{"formula": "Si(111), with one H on each top Si atom", "case": "Cl atom (in Cl2HMoO2; bonded to Mo; one of 2 alike) of reacted MoO2Cl2 (split into Cl2MoO (on H and Si) and O (on Si)), coverage 0.87 per nm²", "xc": "r2SCAN ΔSCF on r2SCAN+rVV10 geometries", "remark": "its lab check passed, but had no case like this; other products may be lower", "chlorine 2p3/2 ionisation energy referred to the adsorbate-free surface's vacuum level after calibration against a single measured line [eV]": 202.20}
{"formula": "amorphous SiO₂ bearing 4.1 fluorine atoms per square nanometer", "case": "Cl atom (bonded to Hf; one of 4 alike) of intact adsorbed HfCl4, 0.69 nm⁻² coverage", "xc": "HSE06 ΔSCF on r2SCAN+rVV10 geometries", "remark": "its lab check passed, but had no case like this; one small patch, and a learned potential made the glass; the surface is metastable, as it has a lower form", "chlorine 2p3/2 ionisation energy referred to the adsorbate-free surface's vacuum level after calibration against a single measured line [eV]": 205.40}
{"formula": "clean (0001)-oriented α-Al₂O₃ surface", "case": "Cl atom (bonded to O of the surface) of reacted Cl2 (split into Cl (on O) and Cl (on Al)), 0.73 nm⁻² coverage", "xc": "HSE06 ΔSCF on r2SCAN+rVV10 geometries", "remark": "its lab check passed, but had no case like this; other products may be lower; less sure, as electrons probably drifted into a level that the hole pulls down", "chlorine 2p3/2 ionisation energy referred to the adsorbate-free surface's vacuum level after calibration against a single measured line [eV]": 205.78}
{"formula": "Ru(0001)-(2×2) with 0.25 ML of O in hcp sites", "case": "Cl atom (in Cl4Si2; bonded to Si, and to Ru of the surface; Cl-Si 2.13 Å, Cl-surface Ru 2.55 Å) of reacted Si2Cl6 (split into Cl4Si2 (on O and Ru) and 2 × Cl (on Ru)), 0.99 nm⁻² coverage", "xc": "r2SCAN ΔSCF on r2SCAN+rVV10 geometries", "remark": "its lab check passed, but had no case like this; other products may be lower", "Cl 2p3/2 core-level binding energy relative to EF (calibrated against one experimental peak) [eV]": 199.51}